DFT results

formula  space group  system  method  CBM effective mass [m0]
gallium aluminum nitride (Ga₅AlN₆)  R3, No. 146  +1.6% [0001] uniaxial strain  PBE+D3  0.18
Sc2GaAlO6  Cm  at 2.5 GPa  WC  0.46